First-principles data

* RuPt [#166], (0001) biaxial strain, ε = +1%: AM05 volume 14 Å³ per atom
* CoCu₃ [#187]: optB88-vdW net moment 0.4 μB per atom